PBEsol gives monoclinic tantalum arsenide TaAs<sub>2</sub> (C2/m) a bulk elastic modulus of 147 GPa.